{"formula": "4H-SiC", "sg": "P63mc", "case": "O on C's site next to Ti on Si's site, 4H polytype, charge -1, spin 1/2, on the hexagonal site of C and the quasi-cubic site of Si, about Cs symmetry, nucleus: Si with 3 C at 1.88 to 1.93 Å and 1 Ti at 2.61 Å, 2.61 Å from the atom with the most spin", "xc": "DD-PBE0 on HSE06 geometries", "remark": "the isotropic part lacks core polarization", "²⁹Si isotropic hyperfine coupling constant [MHz]": 69.2, "²⁹Si anisotropic hyperfine parameter b (with A∥ = a + 2b) [MHz]": 4.75}